Crystal	Space group	System	Method	Remark	Result	experiment
ordered In0.4Al0.6N	C2/m	-	HSE06 hybrid DFT	-	calculated electronic band gap 3.31 eV	-
ZrTi3Ge2	Fmm2	+1.6% uniaxial strain along [100]	GGA-PBEsol	-	V/N 16.8 Å³ per atom	-
Cd3Be2Se5	Imm2	-	GGA-PBEsol	-	crystal density 5.410 g/cm³; mean NN distance 2.376 Å; cell parameter a 3.971 Å; b-axis length 20.57 Å; c-axis lattice parameter 5.638 Å; mean distance d_avg of the 4 nearest atoms from the Be site 2.283 Å	-
ordered Sn0.5Si6.5Pb	P-42m	-	SG4	-	lowest ω_opt(Γ) (< 0 if imaginary) 50.00 1/cm	-
Pd8Ag3	C2/m	-	GGA-PBEsol	-	V/N 15.1 Å³ per atom	-
CuGaSnSe4	I-4	-	HSE03	-	calculated electronic band gap 1.39 eV	CuGaSnSe4 (tetragonal): band gap = 1.42 eV
NaHg2GaS4	P1	-	optB88-vdW	doubtful: it includes the strain energy of another functional's geometry	formation energy -0.72 eV/atom	-
Ti2Si2MoC5	P3m1	P3m1 ordered phase, 12% dissimilar pairs	r2SCAN meta-GGA	-	crystal density 4.279 g/cm³; mean NN distance 1.943 Å; cell parameter a 3.193 Å; c-axis lattice parameter 27.06 Å	-